[r2SCAN+rVV10 shifted to the HSE06 gap] C12H11BrN2O [P-1]: static index of refraction (electronic only) = 1.91, optical dielectric constant = 3.65, refractive index n (λ = 589 nm) = 2.06, Δn (long-wavelength limit) = 0.758, Δn at 589 nm = 1.050, direct absorption onset at α = 1 μm⁻¹ = 3.04 eV
[r2SCAN shifted to the HSE06 gap] Ca4P6O19 [No. 2]: static index of refraction (electronic only) = 1.60, optical dielectric constant = 2.57, refractive index n (λ = 589 nm) = 1.61, Δn (long-wavelength limit) = 0.018, Δn at 589 nm = 0.018, Abbe number = 80
[r2SCAN+U shifted to the HSE06 gap] TlHg2UF6 [No. 225]: static index of refraction (electronic only) = 1.81, optical dielectric constant = 3.28, refractive index n (λ = 589 nm) = 1.87, Abbe number = 17, direct absorption onset at α = 1 μm⁻¹ = 2.97 eV, calculated offset of the absorption onset above the band gap = 0.16 eV
[r2SCAN+U shifted to the HSE06 gap] LaMgFe2O6 [No. 1]: static index of refraction (electronic only) = 3.59, optical dielectric constant = 12.9, refractive index n (λ = 589 nm) = 1.99, Δn (long-wavelength limit) = 0.846, Δn at 589 nm = 0.365, direct absorption onset at α = 1 μm⁻¹ = 0.72 eV
[r2SCAN shifted to the HSE06 gap] MgAlF5 [No. 19]: static index of refraction (electronic only) = 1.38, optical dielectric constant = 1.91, refractive index n (λ = 589 nm) = 1.39, Δn (long-wavelength limit) = 0.004, Δn at 589 nm = 0.004, Abbe number = 140
[r2SCAN+rVV10 shifted to the HSE06 gap] SrB2Br8 [C2/c]: static index of refraction (electronic only) = 1.82, optical dielectric constant = 3.31, refractive index n (λ = 589 nm) = 1.85, Δn (long-wavelength limit) = 0.024, Δn at 589 nm = 0.026, Abbe number = 37
[r2SCAN shifted to the HSE06 gap] NiGa2S4 [No. 5]: static index of refraction (electronic only) = 2.41, optical dielectric constant = 5.82, refractive index n (λ = 589 nm) = 2.60, Δn (long-wavelength limit) = 0.122, Δn at 589 nm = 0.170, direct absorption onset at α = 1 μm⁻¹ = 2.59 eV
[r2SCAN+rVV10 shifted to the HSE06 gap] (C3H5ON2)(NO3) [No. 9]: static index of refraction (electronic only) = 1.68, optical dielectric constant = 2.84, refractive index n (λ = 589 nm) = 1.71, Δn (long-wavelength limit) = 0.289, Δn at 589 nm = 0.307, Abbe number = 38
[r2SCAN shifted to the HSE06 gap] YAgCr2O8 [No. 119]: static index of refraction (electronic only) = 2.29, optical dielectric constant = 5.24, refractive index n (λ = 589 nm) = 2.46, Δn (long-wavelength limit) = 0.101, Δn at 589 nm = 0.115, direct absorption onset at α = 1 μm⁻¹ = 2.77 eV
[r2SCAN+rVV10 shifted to the HSE06 gap] ReH2Br6 [No. 14]: static index of refraction (electronic only) = 2.20, optical dielectric constant = 4.84, refractive index n (λ = 589 nm) = 2.39, Δn (long-wavelength limit) = 0.352, Δn at 589 nm = 0.490, direct absorption onset at α = 1 μm⁻¹ = 2.48 eV
[r2SCAN+rVV10 shifted to the HSE06 gap] K2GaSb2 [No. 62]: static index of refraction (electronic only) = 2.81, optical dielectric constant = 7.92, refractive index n (λ = 589 nm) = 3.65, Δn (long-wavelength limit) = 0.888, Δn at 589 nm = 2.238, direct absorption onset at α = 1 μm⁻¹ = 1.64 eV
[r2SCAN shifted to the HSE06 gap] Cd2Os(CN)6 [No. 162]: static index of refraction (electronic only) = 1.99, optical dielectric constant = 3.95, refractive index n (λ = 589 nm) = 2.05, Δn (long-wavelength limit) = 0.142, Δn at 589 nm = 0.163, Abbe number = 20
[r2SCAN+rVV10 shifted to the HSE06 gap] CsAuCl2 [No. 194]: static index of refraction (electronic only) = 1.56, optical dielectric constant = 2.43, refractive index n (λ = 589 nm) = 1.58, Δn (long-wavelength limit) = 0.143, Δn at 589 nm = 0.153, Abbe number = 37
[r2SCAN shifted to the HSE06 gap] La2CuIrO6 [No. 12]: static index of refraction (electronic only) = 2.65, optical dielectric constant = 7.03, refractive index n (λ = 589 nm) = 3.15, Δn (long-wavelength limit) = 0.561, Δn at 589 nm = 1.325, direct absorption onset at α = 1 μm⁻¹ = 1.60 eV
[r2SCAN shifted to the HSE06 gap] alpha-Sn2P2O7 [No. 14]: static index of refraction (electronic only) = 1.83, optical dielectric constant = 3.34, refractive index n (λ = 589 nm) = 1.87, Δn (long-wavelength limit) = 0.037, Δn at 589 nm = 0.041, Abbe number = 26
[r2SCAN+rVV10 shifted to the HSE06 gap] C26H30Cu2N4O10 [P-1]: static index of refraction (electronic only) = 1.64, optical dielectric constant = 2.68, refractive index n (λ = 589 nm) = 1.66, Δn (long-wavelength limit) = 0.176, Δn at 589 nm = 0.184, Abbe number = 43